First-principles data

## alpha-Al2O3 in R-3c, interstitial Co, charge +1, 2 unpaired electrons, no free-carrier scattering, averaged over directions
r²SCAN + T-matrix and Boltzmann transport results
remark: this method missed its lab check on dopants that give free carriers; the defect's scattering is probably a little low; leaves out scattering by the defect's spin or reorientation
lattice thermal conductivity (LTC) with 1 × 10^17 defects/cm^3 at room temperature: 39.5 W/mK
κ_ph (T = 300 K, n_def = 1 × 10¹⁸ cm⁻³): 39.4 W/mK
phonon thermal conductivity at room temperature and a defect density of 1 × 10¹⁹ cm⁻³: 38.0 W/mK
κ_ph (T = 300 K, N_def = 1 × 10²⁰ cm⁻³): 30.1 W/mK
lattice thermal conductivity at room temperature for a defect concentration of 1 × 10²¹ cm⁻³: 15.6 W/mK

## amorphous In-Zn oxide (In:Zn = 1:2), Zn atom (bonded to 4 O; 3.29 Å from the defect) at interstitial H (charge +1; as a hydroxyl; nearest metals Zn at 2.3 Å, Zn at 2.5 Å, In at 2.7 Å, In at 2.7 Å and In at 2.7 Å)
r2SCAN meta-GGA results
remark: not checked against measurements; a learned potential made the glass; without the cell's charged background, about 0.2 eV higher per unit of positive charge; with the core hole its sign may differ
initial-state Zn 1s core-level binding energy shift relative to the Zn average in the defect-free film: 0.17 eV
Zn 1s binding energy shift in the initial-state approximation, relative to the same atom without the defect: 0.04 eV